{"compound": "delafossite AgTaN2", "system": "biaxially strained by +1% in the (11-20) plane, cell otherwise fixed", "method": "r2SCAN", "remark": "doubtful", "average electron effective mass [m0]": 0.37}
{"compound": "ordered ZnS0.5Se0.5", "space_group": "R3m, #160", "system": "at 3 GPa", "method": "PBE+D3", "average electron effective mass [m0]": 0.15}
{"compound": "ordered Sc0.5In0.5N", "space_group": "P4/nmm, #129", "method": "PBEsol", "average electron effective mass [m0]": 0.31}
{"compound": "AgAlSSe", "space_group": "Cc, #9", "system": "(010) biaxial strain, ε = -0.75%", "method": "PBEsol+D3(BJ)", "average electron effective mass [m0]": 0.17}
{"compound": "ideal beta-cristobalite SiO2", "system": "uniaxial strain ∥ [001]: +1.2%", "observed": "SiO2 (amorphous): electron mass = 0.5 m_e (film, tunnelling effective mass, thermally grown thin oxide, Fowler-Nordheim tunnelling)", "method": "GLLB-SC", "average electron effective mass [m0]": 0.62}
{"compound": "ferroelectric orthorhombic HfO2", "method": "PBE", "average electron effective mass [m0]": 2.00}
{"compound": "delta-MgB2H8", "system": "(100) biaxial strain, ε = -0.5%", "method": "LDA", "average electron effective mass [m0]": 0.51}
{"compound": "TaVMoO8", "space_group": "Cm, #8", "system": "(100) biaxial strain, ε = -3%", "method": "r2SCAN", "average electron effective mass [m0]": 1.27}